{"formula": "LiCuInAlSe4", "sg": "I-4", "xc": "rSCAN", "ΔHf [eV/atom]": -0.90}
{"formula": "CuRh2", "sg": "I4/mmm", "xc": "r²SCAN", "ΔHf [eV/atom]": 0.07}
{"formula": "Zn2Sn2AsBiSb2", "sg": "C2", "xc": "AM05", "remark": "doubtful: it includes the strain energy of another functional's geometry", "ΔHf [eV/atom]": -0.02}
{"formula": "ZnAlGaSe4", "sg": "I-4", "xc": "PET-OMAD-S (machine-learned potential)", "ΔHf [eV/atom]": -0.70}
{"formula": "YAlN2", "sg": "C2/m", "xc": "DFT-LDA", "ΔHf [eV/atom]": -1.62}
{"formula": "ThOHI", "sg": "R-3m", "xc": "r2SCAN+D4", "ΔHf [eV/atom]": -2.40}
{"formula": "ScFeO3", "sg": "Amm2", "xc": "r²SCAN", "remark": "not the ground state", "ΔHf [eV/atom]": -2.67}
{"formula": "MnAg2", "sg": "P4/nmm", "xc": "r²SCAN", "remark": "not the ground state", "ΔHf [eV/atom]": 0.06}